Calculated properties

1. a single Au adatom on monolayer h-BN: r2SCAN+rVV10 d$_{min}$(adatom–B) at the saddle point of the lowest-energy hopping path 2.50 angstrom, perpendicular height at the transition state for the most favourable hop, referenced to the clean surface's highest atom 2.55 angstrom, Bader charge at the transition state for the most favourable hop -0.06 e, Hirshfeld spin moment (absolute value) of the diffusing adatom at the top of the lowest hopping barrier 0.81 Bohr magnetons